DFT results

Formula & Space group & System & Theory & E$_{vac}$ − E$_{F}$ [eV] \\
\hline
purple plague (AuAl$_{2}$) & - & (111)-oriented surface & r²SCAN & 4.50 \\
Zn2ScTe4 & P-3m1 & (01-14) surface & r²SCAN+rVV10 & 5.26 \\
CsSc2S3 & P-3m1 & (0001) surface & r²SCAN+rVV10 & 2.08 \\
HfZr2Ni2 & Pnnm & (110) surface, no spin & r²SCAN & 3.37 \\
ScGe$_{2}$(130) slab & No. 63 & - & r²SCAN & 4.17 \\
K2Hg & P63/mmc & (21-30) surface & r²SCAN+rVV10 & 2.24 \\
LaNiSi$_{2}$(100) slab & No. 63 & spin-paired calculation & r²SCAN & 3.77 \\
Nb3GaSi5 & C2 & (20-1) surface & r²SCAN & 4.32 \\